DFT results

formula; case; method; remark; site-projected s spin magnetisation (PAW sphere) [electrons]; p-projected spin density integrated over the atomic PAW sphere [electrons]
amorphous InGaZnO4; "O atom (neighbours Ga at 1.83 Å (which has 4 O), Zn at 2.04 Å (4 O), Zn at 2.11 Å (4 O), In at 2.33 Å (6 O); 2.58 Å from the defect) at interstitial H (charge 0; as H on metal; nearest metals Zn at 1.7 Å, Zn at 2.7 Å, Zn at 2.8 Å, Ga at 2.9 Å and Zn at 3.0 Å)"; r2SCAN; "a learned potential made the glass; this form is never the stable one in HSE06"; 0.003; 0.056